Task: estimate the r2SCAN+rVV10 result for orthorhombic RbKS [Pnma, orthorhombic].
Answer: elastic modulus c11 27.9 GPa, elastic modulus c12 14.9 GPa, elastic modulus c13 13.6 GPa, elastic modulus c22 36.6 GPa, elastic modulus c23 20.1 GPa and elastic modulus c33 36.1 GPa

Task: estimate the DFT (r2SCAN) result for monoclinic Sc5Ni2Ga5 [C2/m, monoclinic].
Answer: ΔH_f -0.65 eV/atom

Task: estimate the DFT (r2SCAN) result for Nb4SnB2S [P-6m2].
Answer: elastic modulus c11 285 GPa, elastic modulus c12 94.0 GPa, elastic modulus c13 126 GPa, elastic modulus c33 288 GPa and elastic modulus c44 133 GPa

Task: estimate the r2SCAN+rVV10 result for monoclinic C8H4N2 [P21/c, monoclinic].
Answer: elastic modulus c44 3.3 GPa, elastic modulus c55 4.7 GPa, elastic modulus c66 9.3 GPa, elastic modulus c15 0.3 GPa, elastic modulus c25 -0.2 GPa and elastic modulus c35 -2.2 GPa

Q: What does DFT (r2SCAN) give for cubic AgNiCo4S8 [F-43m, cubic]?
A: The plasma frequency ω_p is 1.27 eV, the √⟨v_F²⟩ is 1.62 ×10⁵ m/s and the λ × ρ_0 is 58.3 ×10⁻¹⁶ Ω m².

Q: What does DFT (r2SCAN) give for trigonal LaPdIrO6 [P-31c, trigonal]?
A: The magnitude of e²qQ/h at the O site is 5.78 MHz and the highest O NQR frequency is 1.63 MHz.

Q: What does DFT (r2SCAN) give for monoclinic Sr8PtAgAu2 [P2/m, monoclinic]?
A: The electronic DOS at the Fermi energy is 0.51 per eV per atom.

Q: What does DFT (r2SCAN) give for cubic Co7Pt [Fm-3m, cubic]?
A: The electronic density of states N(E_F) with SO coupling is 0.81 per eV per atom and the binding energy per atom relative to free atoms (SOC included) is 4.70 eV/atom.

Task: estimate the DFT (r2SCAN) result for orthorhombic Gd2GaGe [Amm2, orthorhombic].
Answer: electronic DOS at the Fermi energy 0.36 per eV per atom

Q: What does r2SCAN+rVV10 give for trigonal MgIn4S7 [P-3m1, trigonal]?
A: The elastic modulus c11 is 98.2 GPa, the elastic modulus c12 is 71.8 GPa, the elastic modulus c13 is 17.2 GPa, the elastic modulus c33 is 42.3 GPa, the elastic modulus c44 is 9.8 GPa and the elastic modulus c14 is -10.3 GPa.

Q: What does DFT (r2SCAN) give for orthorhombic W3CrB2 [Fmm2, orthorhombic]?
A: The mean atoms-in-molecules (AIM) charge on W is 0.46 e, the mean atoms-in-molecules (AIM) charge on Cr is 0.74 e and the mean atoms-in-molecules (AIM) charge on B is -1.07 e.

Task: estimate the r2SCAN+U result for MnGaF5 [Immm].
Answer: energy above hull (E_hull) 22 meV atom⁻¹ and mass per unit volume 3.97 g/cm³
When MnGaF5 (β, orthorhombic) is measured, the density is 4.12 g/cm³ (297 K).